Calculated properties

- C4NbSi2Ta in P3m1, SL with (m, n) = (1, 1): DFT-PBEsol electronic DOS in a window of about ±0.4 eV centered on the Fermi energy 0.367 states/eV per atom
- hcp Ti: SCAN electronic DOS in a window of about ±0.4 eV centered on the Fermi energy 1.092 states/eV per atom
- TiSeS in P3m1, 3 + 3 superlattice: rev-vdW-DF2 (remark: doubtful) electronic DOS in a window of about ±0.4 eV centered on the Fermi energy 0.279 states/eV per atom
- Nb2Re in Fmmm: DFT (LDA) electronic DOS in a window of about ±0.4 eV centered on the Fermi energy 0.644 states/eV per atom
- Zr2CN in C2/m: r²SCAN+rVV10 electronic DOS in a window of about ±0.4 eV centered on the Fermi energy 0.242 states/eV per atom
- MoN2Zr in P-6m2: PW91 electronic DOS in a window of about ±0.4 eV centered on the Fermi energy 0.436 states/eV per atom
- Al4NbRu2Ti in P-4m2: DFT-PBEsol electronic DOS in a window of about ±0.4 eV centered on the Fermi energy 0.408 states/eV per atom
- Be2CoFe2NiSi2 in P-4m2, SL with (m, n) = (2, 2): DFT (LDA) electronic DOS in a window of about ±0.4 eV centered on the Fermi energy 0.403 states/eV per atom